{"formula": "reaction of SiHCl2I with HI to form SiCl2I2 and H2 in the gas phase", "xc": "PW6B95-D3(BJ)//ωB97X-D3(BJ)", "reaction enthalpy ΔH_r (298 K) [kJ mol⁻¹]": -61.1}
{"formula": "monoclinic hafnium oxide", "case": "Al_Hf–Al_Hf pair, charge-state-specific ground-state geometry", "xc": "DD-r2SCAN", "remark": "not checked against measurements", "lowest principal elastic dipole moment at charge 0 (positive sign: defect expands the lattice) [eV]": -31.1, "P_2 (q = 0), elastic dipole tensor eigenvalue with P_1 ≤ P_2 ≤ P_3 (positive for expansion) [eV]": -13.1, "highest principal component of the elastic dipole tensor, P_max (charge state 0, positive for expansion of the host) [eV]": -0.7}
{"formula": "palladium monosilicide", "sg": "Pnma", "case": "freestanding 1.84-nm-thick (001)-oriented thin film, [010] transport at 300 K, 24 atomic layers, two Si-terminated surfaces with an as-cut outer Si–Pd interlayer distance of 0.73 Å", "xc": "PBEsol on rescaled r2SCAN geometries", "remark": "not checked against measurements", "Sharvin conductance per unit width with E_F shifted by -0.2 eV [G₀/nm]": 12.1, "Sharvin conductance per unit width with E_F shifted by -0.1 eV [G₀/nm]": 11.5, "Sharvin conductance per unit width with E_F shifted by +0.1 eV [G₀/nm]": 11.0, "Sharvin conductance per unit width with E_F shifted by +0.2 eV [G₀/nm]": 11.1}
{"formula": "amorphous phase of In-Ga-Zn-O with 3:1:1 cation stoichiometry", "case": "In atom (bonded to 5 O at 2.03 to 2.27 Å), sample 5, generated by quenching, no defect introduced", "xc": "LAK on r2SCAN geometries", "remark": "such values missed their lab check, which had only other elements; a learned potential made the glass", "¹¹⁵In NQCC (C_Q) [MHz]": -214}